Calculated properties

compound & symmetry & theory & result \\
\hline
Cs₃NaW₂O₈ & P3̄m1 & DFT-PBEsol & C33 70.04 GPa; C44 8.29 GPa; highest Γ-point phonon frequency of the simulation cell 924.4 cm-1; Poisson's ratio (Voigt–Reuss–Hill average) 0.301; longitudinal sound velocity vl (polycrystalline) 2.769 km/s; polycrystalline transverse sound velocity 1.476 km/s \\
B₃GaP₄ & P3m1 & DFT-PBEsol & C33 380.0 GPa; C44 88.97 GPa; Poisson's ratio (Voigt–Reuss–Hill average) 0.209; empirically predicted hardness HV 14.47 GPa; longitudinal sound velocity vl (polycrystalline) 8.611 km/s; polycrystalline transverse sound velocity 5.225 km/s \\
Mg3Pt2In & P4/mmm & DFT-PBEsol & C33 108.3 GPa; C44 26.13 GPa; Poisson's ratio (Voigt–Reuss–Hill average) 0.290; longitudinal sound velocity vl (polycrystalline) 3.805 km/s; polycrystalline transverse sound velocity 2.069 km/s; Debye temperature from elastic wave velocities 264.4 K \\
WRu₅ & P6̄2m & DFT-PBEsol & C33 684.9 GPa; C44 199.0 GPa; Poisson's ratio (Voigt–Reuss–Hill average) 0.254; longitudinal sound velocity vl (polycrystalline) 6.632 km/s; polycrystalline transverse sound velocity 3.810 km/s; Debye temperature from elastic wave velocities 526.5 K \\
Sc₅C & R3̄m & DFT-r2SCAN & C33 130.9 GPa; C44 17.74 GPa; Poisson's ratio (Voigt–Reuss–Hill average) 0.302; longitudinal sound velocity vl (polycrystalline) 5.947 km/s; polycrystalline transverse sound velocity 3.168 km/s; Debye temperature from elastic wave velocities 378.5 K \\
Ti₃TaIn₂C₂ & P3m1 & DFT-PBEsol & C33 267.6 GPa; C44 103.3 GPa; Poisson's ratio (Voigt–Reuss–Hill average) 0.218; longitudinal sound velocity vl (polycrystalline) 6.010 km/s; polycrystalline transverse sound velocity 3.610 km/s; Debye temperature from elastic wave velocities 484.6 K \\
RbAg₂RhF₆ & R3̄ & WC & C33 49.21 GPa; C44 16.91 GPa; Poisson's ratio (Voigt–Reuss–Hill average) 0.360; longitudinal sound velocity vl (polycrystalline) 3.571 km/s; polycrystalline transverse sound velocity 1.669 km/s; Debye temperature from elastic wave velocities 219.9 K \\
Hf₃Pd₂Zn & P4mm & DFT-PBEsol & C33 178.8 GPa; C44 69.33 GPa; ħω_p (directional average) 3.086 eV; ab-plane unscreened plasma frequency 3.518 eV; c-axis Drude plasma frequency 1.954 eV; mean ρ0 × λ over crystal directions 16.50 10⁻¹⁶ Ω m² \\
Hf3TiCN2 & I4mm & DFT-PBEsol & C33 437.3 GPa; C44 127.4 GPa; Poisson's ratio (Voigt–Reuss–Hill average) 0.265; longitudinal sound velocity vl (polycrystalline) 5.835 km/s; polycrystalline transverse sound velocity 3.298 km/s; Debye temperature from elastic wave velocities 467.6 K \\
WTaRu₆ & P6̄m2 & DFT-PBEsol & C33 568.9 GPa; C44 154.4 GPa; Poisson's ratio (Voigt–Reuss–Hill average) 0.302; longitudinal sound velocity vl (polycrystalline) 6.007 km/s; polycrystalline transverse sound velocity 3.198 km/s; Debye temperature from elastic wave velocities 440.4 K \\
LaCuAuGe2 & I-4m2 & DFT-PBEsol & C33 172.8 GPa; C44 35.65 GPa; ħω_p (directional average) 4.545 eV; ab-plane unscreened plasma frequency 4.586 eV; c-axis Drude plasma frequency 4.461 eV; mean ρ0 × λ over crystal directions 17.79 10⁻¹⁶ Ω m² \\
Ru₂SiP & P4/mmm & vdW-DF2 & C33 304.3 GPa; C44 73.92 GPa; Poisson's ratio (Voigt–Reuss–Hill average) 0.293; longitudinal sound velocity vl (polycrystalline) 6.136 km/s; polycrystalline transverse sound velocity 3.319 km/s; Debye temperature from elastic wave velocities 459.3 K \\
Sn₂PbSi₅ & P4̄2m & HISS & C33 123.6 GPa; C44 61.50 GPa; Poisson's ratio (Voigt–Reuss–Hill average) 0.224; longitudinal sound velocity vl (polycrystalline) 5.411 km/s; polycrystalline transverse sound velocity 3.226 km/s; Debye temperature from elastic wave velocities 362.4 K \\
CsY₂TlS₄ & P6̄m2 & rVV10+SOC & C33 87.48 GPa; C44 24.39 GPa; Poisson's ratio (Voigt–Reuss–Hill average) 0.270; longitudinal sound velocity vl (polycrystalline) 4.133 km/s; polycrystalline transverse sound velocity 2.319 km/s; Debye temperature from elastic wave velocities 253.9 K \\
CaPtCuGe₂ & I4̄m2 & DFT-PBEsol & C33 161.7 GPa; C44 27.00 GPa; ħω_p (directional average) 5.528 eV; ab-plane unscreened plasma frequency 5.253 eV; c-axis Drude plasma frequency 6.042 eV; mean ρ0 × λ over crystal directions 11.58 10⁻¹⁶ Ω m² \\
Sr2OTe & P4/nmm & DFT-r2SCAN & C33 89.36 GPa; C44 16.99 GPa; Poisson's ratio (Voigt–Reuss–Hill average) 0.326 \\
Hf₃ZrGa₂C₂ & P3m1 & DFT-PBEsol & C33 255.5 GPa; C44 99.89 GPa; Poisson's ratio (Voigt–Reuss–Hill average) 0.211; longitudinal sound velocity vl (polycrystalline) 5.292 km/s; polycrystalline transverse sound velocity 3.203 km/s; Debye temperature from elastic wave velocities 417.5 K \\
La2AsBi & R-3m & DFT-HSE06 & C33 94.82 GPa; C44 49.84 GPa; Poisson's ratio (Voigt–Reuss–Hill average) 0.248; longitudinal sound velocity vl (polycrystalline) 3.904 km/s; polycrystalline transverse sound velocity 2.259 km/s; Debye temperature from elastic wave velocities 233.2 K \\
MgMoAu2 & P4/mmm & DFT-PBEsol & C33 193.1 GPa; C44 85.74 GPa; Poisson's ratio (Voigt–Reuss–Hill average) 0.353; longitudinal sound velocity vl (polycrystalline) 4.087 km/s; polycrystalline transverse sound velocity 1.949 km/s; Debye temperature from elastic wave velocities 257.3 K \\
MoV₂S₆ & R3̄ & rVV10 & C33 49.73 GPa; C44 14.62 GPa; Poisson's ratio (Voigt–Reuss–Hill average) 0.237 \\
Y₃Zn₂In & P4/mmm & DFT-PBEsol & C33 90.32 GPa; C44 54.75 GPa; Poisson's ratio (Voigt–Reuss–Hill average) 0.273; longitudinal sound velocity vl (polycrystalline) 4.289 km/s; polycrystalline transverse sound velocity 2.397 km/s; Debye temperature from elastic wave velocities 279.1 K \\
Cu4Si & I4/m & DFT (LDA) & C33 237.4 GPa; C44 99.58 GPa; Poisson's ratio (Voigt–Reuss–Hill average) 0.346; longitudinal sound velocity vl (polycrystalline) 5.730 km/s; polycrystalline transverse sound velocity 2.780 km/s; Debye temperature from elastic wave velocities 417.0 K \\
PtAl₄Si & P4/mmm & DFT-HSE06 & C33 165.8 GPa; C44 90.24 GPa; Poisson's ratio (Voigt–Reuss–Hill average) 0.271; longitudinal sound velocity vl (polycrystalline) 6.077 km/s; polycrystalline transverse sound velocity 3.408 km/s; Debye temperature from elastic wave velocities 435.9 K \\
LiNaSO₄ & I4̄ & DFT-PBEsol & C33 46.00 GPa; C44 14.46 GPa; Poisson's ratio (Voigt–Reuss–Hill average) 0.342; longitudinal sound velocity vl (polycrystalline) 5.012 km/s; polycrystalline transverse sound velocity 2.455 km/s; Debye temperature from elastic wave velocities 343.7 K \\
BaPt2As2 & I4/mmm & DFT-PBEsol & C33 144.7 GPa; C44 40.92 GPa; ħω_p (directional average) 5.144 eV; ab-plane unscreened plasma frequency 5.637 eV; mean ρ0 × λ over crystal directions 13.00 10⁻¹⁶ Ω m²; in-plane ρλ product 11.43 10⁻¹⁶ Ω m² \\
Y2AuO2 & I4/mmm & DFT-PBEsol & C33 145.6 GPa; C44 17.74 GPa; ħω_p (directional average) 4.094 eV; ab-plane unscreened plasma frequency 4.999 eV; c-axis Drude plasma frequency 0.540 eV; mean ρ0 × λ over crystal directions 22.76 10⁻¹⁶ Ω m² \\
PtTi₂S₃Se₃ & P3m1 & rVV10 & C33 37.49 GPa; C44 13.93 GPa; Poisson's ratio (Voigt–Reuss–Hill average) 0.254 \\
AuInO₂ & R3̄m & DFT-HSE06 & C33 354.9 GPa; C44 19.63 GPa; Poisson's ratio (Voigt–Reuss–Hill average) 0.369; longitudinal sound velocity vl (polycrystalline) 4.467 km/s; polycrystalline transverse sound velocity 2.034 km/s; Debye temperature from elastic wave velocities 278.4 K \\
LaScNi₂Al₂ & P3̄m1 & DFT-PBEsol & C33 103.7 GPa; C44 6.95 GPa; ħω_p (directional average) 3.325 eV; ab-plane unscreened plasma frequency 3.535 eV; c-axis Drude plasma frequency 2.858 eV; mean ρ0 × λ over crystal directions 17.00 10⁻¹⁶ Ω m² \\
BaMg₄Ge₃ & P4/mmm & DFT-r2SCAN & C33 100.6 GPa; C44 47.28 GPa; Poisson's ratio (Voigt–Reuss–Hill average) 0.167; longitudinal sound velocity vl (polycrystalline) 5.279 km/s; polycrystalline transverse sound velocity 3.337 km/s; Debye temperature from elastic wave velocities 382.5 K \\
Sn₃Ge₈C & P3m1 & DFT (LDA) & C33 164.6 GPa; C44 33.86 GPa; Poisson's ratio (Voigt–Reuss–Hill average) 0.275; empirically predicted hardness HV 5.367 GPa; longitudinal sound velocity vl (polycrystalline) 4.449 km/s; polycrystalline transverse sound velocity 2.478 km/s \\
MgAg2Sn & P4/mmm & DFT-r2SCAN & C33 105.5 GPa; C44 22.00 GPa; Poisson's ratio (Voigt–Reuss–Hill average) 0.357; longitudinal sound velocity vl (polycrystalline) 3.755 km/s; polycrystalline transverse sound velocity 1.770 km/s; Debye temperature from elastic wave velocities 220.9 K \\